DFT results

RPBE//r²SCAN+rVV10 run on α-cristobalite SiO₂(101) slab with 4.9 single Si–OH groups per square nanometer of surface, reaction Ta-O-H* + ZnEt2 → Ta-O-ZnEt* + C2H6 (next cycle's ligand exchange; following O-H* + TaCl5 → O-TaCl4* + HCl and then O-TaCl4* + H2O → O-TaCl3(OH)* + HCl and then O-TaCl3(OH)* + H2O → O-TaCl2(OH)2* + HCl and then O-TaCl2(OH)2* + H2O → O-TaCl(OH)3* + HCl and then O-TaCl(OH)3* + H2O → O-Ta(OH)4* + HCl; the grafted Ta is bonded to one O and one OH of the surface), 1.63 nm² supercell (remark: not checked against measurements) finished: adsorption energy E_ads of the reactant (negative = exothermic) = 0.54 eV, ΔE_rxn (separated reactants → separated products) = -1.01 eV, E(adsorbed products before desorption) − E(separated reactants) = -0.77 eV, energy change on desorption of the product molecule (adsorbed → gas) = -0.25 eV